Simulation summary

Crystal, Symmetry, Functional, Remark, Result, experimental value
C11b MoSi2, -, the RPA on formation and cohesion (on r2SCAN's orbitals), -, formation energy by the RPA -0.44 eV per atom; cohesive energy by the RPA 5.53 eV per atom, "formation enthalpy = -131.8 kJ/mol (tetragonal, 298 K)"
YCu3O6, C2/c, r2SCAN, -, net magnetic moment 0.0 μB/atom, -
CrFeGe, Pmmn, r2SCAN, -, formation energy 0.1 eV/atom, -
NbCoB, #62, the RPA on formation and cohesion (on r2SCAN's orbitals), from ferromagnetic hcp Co, formation energy by the RPA -0.56 eV per atom, -